Calculated properties

Cu2ScAlO4 (copper scandium aluminum oxide) in P-3m1, superlattice with a 1 + 1 repeat / MACE-MPA-0 (machine-learned potential) / formation energy: -2.29 eV per atom
HfSn3S8 in R-3m / PBEsol / hole mass (harmonic mean over directions): 0.880 m_e
BaSrF4 (barium strontium fluoride) in P4/nmm, superlattice with a 2 + 2 repeat / PET-MAD-S 1.6+D3(BJ) (machine-learned potential) / shear modulus (Hill average): 31.43 GPa / Young's modulus (Hill average): 81.71 GPa
NbWSe4 (niobium tungsten selenide) in P-6m2 / LDA / calculated band gap: 0.00 eV
SnCsClIBr in P4/mmm, superlattice with a 2 + 2 repeat / PBE / hole mass (harmonic mean over directions): 0.058 m_e
K2TaNbO6 in Pmm2, 2 + 2 superlattice / HSE06@PBE / calculated band gap: 3.90 eV; vs lab value: KTa0.5Nb0.5O3 (alloy): band gap 3.6 eV
WSeTe, 2D sheet, 180°-twisted bilayer, Te-on-Se stacking / PW91 (remark: doubtful) / electron affinity: 4.40 eV
Al3PAs2 in I-4m2 / PBE / calculated band gap: 1.49 eV
ZnMgSi2O6 in Cm, superlattice with a 1 + 1 repeat / HSE06@PBE / calculated band gap: 4.95 eV
Na2O (sodium oxide) in Pn-3m / r2SCAN / formation energy: -1.09 eV per atom; vs lab value: Na2O (α, cubic): formation enthalpy -418 kJ/mol, or -1.44 eV/atom (298 K)
BiSnSbTe4, 2D sheet, bilayer, parallel stacking, Te over Sb / rev-vdW-DF2 (remark: doubtful) / ionization energy: 5.02 eV
In3PAsSb in Imm2 / r2SCAN / lattice constant a: 4.381 Å / lattice constant b: 4.381 Å / lattice constant c: 18.53 Å / density: 5.342 g/cm³ / mean distance to the nearest neighbour: 2.651 Å / mean distance from In to its 4 nearest neighbours: 2.682 Å
TaS2 (tantalum disulfide), 2D sheet / PBE+D3(BJ) / lattice constant a: 3.311 Å / mean distance to the nearest neighbour: 2.472 Å / height between the outermost atoms: 3.136 Å
BiSbSe3, 2D sheet, 2L, θ = 0°, Se aligned over a deeper Se atom / HSE06 / calculated band gap: 0.69 eV
MgZnCd2Te4 in P-4m2, 1 + 1 superlattice / PBEsol / hole mass (harmonic mean over directions): 0.213 m_e / shear modulus (Hill average): 15.20 GPa / Young's modulus (Hill average): 40.69 GPa / elastic constant C11: 66.91 GPa / elastic constant C12: 23.50 GPa / elastic constant C13: 35.74 GPa
Sb2Se2Te, 2D sheet, bilayer, parallel stacking, Se over Te / HSE06@PBE / calculated smallest direct gap: 0.800 eV
PtAu in Cmme, 2 + 2 superlattice / PBEsol / mean distance from Pt to its 10 nearest neighbours: 2.767 Å
CdCl2 (cadmium chloride), 2D sheet, 180°-twisted bilayer, Cl-on-Cl stacking / LDA / calculated smallest direct gap: 3.704 eV
CsRbSnCl6 (cesium rubidium tin chloride) in F-43m, superlattice with a 1 + 1 repeat / LDA / electron effective mass: 0.48 electron masses
W2N (ditungsten nitride) in R-3m / r2SCAN+rVV10 / volume: 12.1 Å³ per atom
wurtzite magnesium selenide in P63mc / PBEsol / hole mass (harmonic mean over directions): 0.480 m_e
MoTe2 (molybdenum ditelluride), 2D sheet, bilayer, parallel stacking, Te above a hollow site / rev-vdW-DF2 (remark: doubtful) / ionization energy: 5.02 eV
CrMoN2 (chromium molybdenum nitride) in P3m1, superlattice with a 4 + 4 repeat / LDA / density of states within about 0.4 eV of the Fermi level: 0.534 states/eV per atom
PdNiSiGe in Pm, 1 + 1 superlattice / LDA / volume: 13.7 Å³ per atom